formula, space group, method, result
C8H8O2, P-1, r²SCAN+rVV10, m*h (∥ [110]) 0.96 m_e; mh* at 2° from [1−10] 22 m_e
NiAg2Au8, C2/m, r2SCAN, Ni 3d contribution to N(EF) in states per eV per Ni atom 1.42; Ag 4d contribution to N(EF) in states per eV per Ag atom 0.045; Au 5d contribution to N(EF) in states per eV per Au atom 0.087
monoclinic IrPSe, "P2_1/c, No. 14", r2SCAN, ΔHf -0.73 eV per atom
monoclinic Y2CoGeO6, "P2_1/c, No. 14", r²SCAN+U shifted to the HSE06 gap, long-wavelength refractive index 1.99; high-frequency dielectric constant 3.95; n(589 nm) 2.02; Δn (long-wavelength limit) 0.031; Δn(589 nm) 0.033; Abbe number 46